DFT results

Crystal & System & Theory & Remark & Result \\
\hline
gaseous Zr(SH) & name: (sulfanyl)zirconium & r²SCAN-D4//ωB97X-D3(BJ) & not checked against measurements & anion vertical detachment energy (the anion is rearranged) 1.51 eV \\
ZnO(0001) (wurtzite, hydroxylated, 5.6 bridging OH/nm²) & surface O atom (bonded to 2 H and Zn; donating an H bond to O, donating an H bond to S; 0.6 Å above the adsorbate-free surface's top heavy atom) beside reacted H2S (split into SH (on Zn) and H (on O)), adsorbed at an areal density of 0.92/nm² & r²SCAN ΔSCF on r²SCAN+rVV10 geometries & its lab check passed, but had no case like this; the slab has an unscreened polarization field; other products may be lower & final-state (screening) part of the O 1s shift (relative to the substrate's own line) 1.65 eV \\
gas-phase dissociation Ni(C2Me2)(CO)3⁺ → Ni(CO)3 + MeC≡CMe⁺ & C2Me2: 2-butyne & ωB97M-V//ωB97X-D3(BJ) & not checked against measurements; the double hybrid and the other functionals disagree & dissociation energy at 0 K 3.09 eV \\
gaseous SiH2(C2H4)⁻ & doublet, rearranged, anion of: (ethylene)dihydridosilicon & ωB97X-D3(BJ) & the ion is at best metastable & Hirshfeld charge on the Si atom -0.30 e; Hirshfeld spin population on the Si atom 0.18 \\